{"formula": "adsorbate-free Ir(111)", "case": "Al atom (in C2H6Al; bonded to 2 C, and to 3 Ir of the surface) of the adsorbed product of the step AlHMe2 → AlMe2* + H*, adsorbate coverage of 0.98 per nm²", "xc": "r2SCAN+rVV10", "remark": "the product may have lower forms", "shortest Al–C bond [angstrom]": 1.94, "d_max(Al–C) [angstrom]": 2.32, "minimum Al–Ir bond distance to the substrate [angstrom]": 2.46, "maximum Al–Ir bond distance to the substrate [angstrom]": 2.61, "vertical distance above the highest heavy atom of the adsorbate-free surface [angstrom]": 2.0}